Simulation summary

Within r2SCAN meta-GGA, a free-standing [110] NW (diameter 0.96 nm) of RuSi (Pm3̄m) (modeled as a periodic Ru₁₂Si₁₂ cell of 24 atoms) is found to have a mean change in bond length on relaxing from the ideal cut of -1.6 % and a largest distance between nuclei across the wire of 8.6 Å. Within r2SCAN meta-GGA, a free-standing 1.5 nm diameter [100] nanowire of Os2Al3 (I4/mmm) (40 atoms per repeat, as Al24Os16) (remark: magnetic here, unlike the bulk, perhaps spuriously) is found to have a mean change in bond length on relaxing from the ideal cut of -0.8 % and a largest distance between nuclei across the wire of 14.5 Å.